Simulation summary

Task: estimate the DD-PBE0 on HSE06 geometries result for oxygen-site fluorine in hafnium zirconate (space group Pc, #7) (polar orthorhombic phase, Hf and Zr in alternate (001) planes, charge 0, spin 1/2, on the O site with 1 Hf and 2 Zr at a mean 2.11 Å, about C1 symmetry, nucleus: Zr with 7 O at 2.07 to 2.22 Å, 3.33 Å from the atom with the most spin) (remark: not checked against measurements).
Answer: quadrupolar coupling constant of ⁹¹Zr 13.6 MHz

Task: estimate the DD-PBE0 on HSE06 geometries result for a complex of an oxygen monovacancy and an oxygen monovacancy in baddeleyite (zirconium(IV) oxide) (charge +1, spin 1/2, on the O site with 4 Zr at a mean 2.21 Å and the O site with 3 Zr at a mean 2.09 Å, about C1 symmetry, nucleus: Zr with 6 O at 2.03 to 2.26 Å, with the most spin) (remark: not checked against measurements).
Answer: quadrupolar coupling constant of ⁹¹Zr -54.8 MHz